DFT results

With B3LYP-D4/C-PCM with no outer waters, we obtain for [Ba(C₅H₇O₂)(H₂O)₇]⁺(aq) (distorted tricapped trigonal prismatic, singlet, ligand bound by 2 carbonyl O; ligand, in any protonation state: acetylacetonate) a shortest bond length from Ba to the ligand's carbonyl O of 2.760 Å, a longest bond length from Ba to the ligand's carbonyl O of 2.765 Å, a shortest Ba–OH2 bond length of 2.818 angstrom and a greatest barium–oxygen bond length to an aqua ligand of 2.939 angstrom.